Calculations on antiperovskite La3PbC with PET-MAD-S 1.6 (machine-learned potential) yield a bulk modulus of 65 GPa.
Calculations on Zr2CN (P4/mmm) (+1.5% uniaxial strain along [001]) with GGA-PBEsol yield a density of states within about 0.2 eV of the Fermi level of 0.254 states/eV per atom, a mean Fermi velocity of 7.939 10⁵ m/s, an energy relative to the unstrained cell of 3.955 meV/atom and a uniaxial stress, positive in tension of 6.962 GPa.
With rev-vdW-DF2, we obtain for wurtzite ZnS (P63mc) (+2.25% uniaxial strain along [0001]) a calculated smallest direct gap of 1.786 eV. In experiments on unstrained ZnS (2H, P63mc), the band gap is 3.91 eV (2 K, gap at Gamma).
Calculations on In3NSb2 (Immm) (P = 1.5 GPa) with PBE+D3(BJ) yield a lattice constant a of 3.249 Å, a lattice constant b of 5.381 Å, a lattice constant c of 15.05 Å, a density of 7.598 g/cm³, a mean distance to the nearest neighbour of 2.568 Å and a shortest distance from In to its first shell of neighbours of 2.284 Å.
With GGA-PBE, we obtain for InBeAs (P63/mmc) a density of states within about 0.2 eV of the Fermi level of 0.231 states/eV per atom.
Calculations on TiPt3SSe7 (Pm) with LDA yield a density of states within about 0.4 eV of the Fermi level of 0.232 states/eV per atom.
With optB86b-vdW, we obtain for zinc blende Si0.5Ge0.5 (+1% uniaxial strain parallel to [111]) (remark: doubtful: the k-points may have missed a band edge, or a crossing of bands) a mean electron effective mass of 0.29 electron masses.
Calculations on Rb2K2PCl (R-3m) with GGA-PBEsol yield a calculated band gap of 0.0 eV.